{"compound": "Cl8LiMn3", "space_group": "C2/m, no. 12", "method": "r2SCAN+U+rVV10", "plasma frequency [eV]": 0.89, "RMS Fermi velocity [×10⁵ m/s]": 1.22, "ρ0λ product [×10⁻¹⁶ Ω m²]": 80.3, "minimum plasma energy ħω_p [eV]": 0.25, "Drude plasma energy (maximum over directions) [eV]": 1.15, "product of resistivity and electron mean free path along the most favourable axis [×10⁻¹⁶ Ω m²]": 47.0}
{"compound": "uranic oxide", "space_group": "Pm-3m, no. 221", "method": "DFT-r2SCAN", "B/G": 2.46, "longitudinal wave velocity [km/s]": 6.11, "transverse speed of sound [km/s]": 3.14, "Debye-averaged speed of sound [km/s]": 3.51, "Debye temperature [K]": 401, "minimum lattice thermal conductivity [W m-1 K-1]": 1.0}
{"compound": "Ba6In2Sr", "space_group": "C2/m, no. 12", "method": "DFT-r2SCAN", "volume [Å^3/atom]": 50.7}
{"compound": "BaSr2Zn9", "space_group": "R-3m, no. 166", "method": "DFT-r2SCAN", "unscreened free-carrier plasma energy ħω_p [eV]": 4.43, "minimum Drude plasma frequency over polarization directions [eV]": 3.92, "lowest bulk plasmon energy [eV]": 10.86, "Q_LSP (−ε′/ε″) at 633 nm": 1.5, "solar absorptance αs (opaque) [%]": 27, "VLT (10 nm film) [%]": 34}
{"compound": "AgF7Sr3", "space_group": "Cmcm, no. 63", "method": "DFT-r2SCAN", "valence-band separation Ev1 − Ev2 [eV]": 0.22}
{"compound": "ordered SrAgSb0.5P0.5", "space_group": "P-6m2, no. 187", "method": "r2SCAN+rVV10", "volume [Å^3/atom]": 25.6}
{"compound": "CuNi9Sn2", "space_group": "P4/mmm, no. 123", "method": "DFT-r2SCAN", "d ln M/d ln V": 1.52, "bulk modulus of elasticity [GPa]": 190}
{"compound": "NaV3O7", "space_group": "C2", "method": "r2SCAN+U", "net magnetization [Bohr magnetons per atom]": 0.18}